First-principles data

La2Cu2PbSn in P-6m2, +0.8% (0001) biaxial strain by DFT-r2SCAN → a-axis length 4.640 Å, c-axis lattice parameter 8.274 Å, theoretical density 7.867 g/cm3, average nearest-neighbor distance 2.911 Å, minimum first-shell distance around Pb 2.679 Å, distance from lead to the furthest atom in its first coordination sphere 2.679 Å